Computed values

With r2SCAN meta-GGA, we obtain for a slab model of the (100) surface of potassium manganese trifluoride (KMnF3) (~9 Å thick, outermost F replaced by Br) an IP of 6.04 eV.
With r2SCAN meta-GGA, we obtain for Pb3SSe2 (P-1) a unit-cell parameter a of 4.321 Å, a unit-cell edge length b of 7.482 Å and a cell length c of 11.43 Å.
With MS-PBEl, we obtain for a (10-10)-oriented surface of RhPdO2 (R-3m) (thickness t = 5.2 Å) (remark: doubtful: it includes the strain energy of another functional's geometry) a surface energy γ of 1.58 J m-2.
With HSE06 hybrid DFT, we obtain for a (001)-oriented surface of Ti3Zn2N (P4132) (thickness t = 8.4 Å) a DOS within ~0.2 eV of EF of 0.592 states/eV per atom.
Calculations on P_Ge (site 5 of 5) in Sn6CGe5 (P1) (site fraction 1/10) with HSE06 hybrid DFT yield a substitution energy of 0.04 eV.
With DFT (PBEsol), we obtain for Zr_Hf in HfTi5AlC3 (R3m) (site fraction 1/4) a substitution energy of -0.01 eV.
Calculations on Fe6CSi2 (P-62m) with HSE12s yield a DOS within ~0.4 eV of EF of 0.320 states/eV per atom, a spin polarization ratio near the Fermi energy of -25.18 % and a highest spin magnetic moment among all atomic sites of 3.433 μ_B.
With r2SCAN meta-GGA, we obtain for Ga3SiCP3 (Pm) a mh* (harmonic average over directions) of 0.333 m0, a Voigt–Reuss–Hill shear modulus of 73.51 GPa, an isotropic Young's modulus in the Voigt–Reuss–Hill (VRH) scheme of 179.3 GPa, a Poisson's ratio (Voigt–Reuss–Hill average) of 0.220, a calculated Vickers hardness (empirical relation) of 11.10 GPa and a longitudinal wave speed cL in a polycrystal of 7.053 km/s.